First-principles data

Task: estimate the HISS+SOC result for a (0 0 1)-oriented surface of Ta<sub>4</sub>NbC<sub>4</sub> (tantalum niobium carbide) (space group I4/m, #87) (6.7 Å slab) (remark: doubtful).
Answer: D(E) averaged from about 0.2 eV below to about 0.2 eV above E<sub>F</sub> 0.264 states/eV per atom